DFT results

| formula | symmetry | case | method | remark | result |
|---|---|---|---|---|---|
| AuAlS2(101) slab | P42/m, tetragonal | 16.7 Å slab | PBEsol+D3(BJ) | doubtful: it includes the strain energy of another functional's geometry | surface energy 0.55 J/m2 |
| In5Ga2As2Sb5 | R3m, rhombohedral | neutral antisite antimony on the indium sublattice (Sb_In) (site 3 of 5), 42-atom host supercell | DFT (r2SCAN) | - | mean outward shift of the defect site's first shell of neighbours 0.128 Å; largest shift of a host atom 0.221 Å |
| ordered Sn0.25Ge0.75(100) slab | C2, monoclinic | slab thickness 16.7 Å, H-passivated | HISS | - | calculated smallest direct gap 1.311 eV |
| In3GaAlSb5 | Imm2, orthorhombic | neutral indium vacancy defect (Vac_In) (site 2 of 3), 30-atom host supercell, chemical potentials taken from the elemental phases | DFT-PBEsol | - | defect formation energy 2.22 eV |
| BaMgPdAl | R3m, rhombohedral | - | MACE-MPA-0 (machine-learned potential) | - | bulk modulus 31 GPa |
| MgIn12Sn3 | P4/mmm, tetragonal | neutral indium vacancy defect (Vac_In) (site 1 of 5), 32-atom host supercell, chemical potentials taken from the elemental phases | DFT (r2SCAN) | - | defect formation energy 0.38 eV |
| Zr3NbBi | - | (001) film, about 11 Å thick (on the ordered crystal's own axes), with Sb for the outermost Bi | hybrid DFT (HSE06) | - | work function 4.24 eV |
| Mg4SnSeS2Te2 | Pm, monoclinic | - | DFT (r2SCAN) | - | hole mass (harmonic mean over directions) 0.665 m_e; median energy of the optical transitions 4.416 eV; energy of mixing from Mg4SnS3Te2 and Mg4SnSe3Te2 in the R3m structure 1.317 meV/atom |
| Y8CoIr3Pd2 | Pm, monoclinic | - | HISS | - | volume 22.5 Å³/atom |
| Au2Ag(100) slab | Cmcm, orthorhombic | 10.2 Å slab | hybrid DFT (HSE06) | - | calculated band gap 0.00 eV |
| ThCr2Si2-type BaRh2As2 | I4/mmm, tetragonal | - | DFT (r2SCAN) | - | density of states within about 0.2 eV of the Fermi level 0.664 states/eV per atom |
| SrAu2In | P63/mmc, hexagonal | - | MACE-MPA-0 (machine-learned potential) | - | elastic constant C44 25.32 GPa; Poisson's ratio (Hill average) 0.317; longitudinal speed of sound in a polycrystal 2.668 km/s; transverse speed of sound in a polycrystal 1.380 km/s; elastic Debye temperature 156.6 K |